Computed values

Sn-alloyed polar Pca2₁ Hf0.5Zr0.5O2 with Sn on 12.5% of cation sites, relaxed lattice parameters and positions (zero stress), one Hf14Zr14Sn4O64 SQS, no configurational averaging by r2SCAN+rVV10 => mean Born effective charge of Sn 4.56 e, mean Born effective charge of Hf 5.22 e, mean Born effective charge of Zr 5.31 e, mean Born effective charge of O -2.59 e
Sn-doped m-Hf0.5Zr0.5O2 (space group P21/c), 6.25 cat.% Sn, with uncompensated O vacancies at 3.12% of O sites, relaxed lattice parameters and positions (zero stress), one Hf15Zr15Sn2O62 SQS, no configurational averaging by r2SCAN+rVV10 => mean Born effective charge of Sn 3.34 e, mean Born effective charge of Hf 5.22 e, mean Born effective charge of Zr 5.30 e, mean Born effective charge of O -2.65 e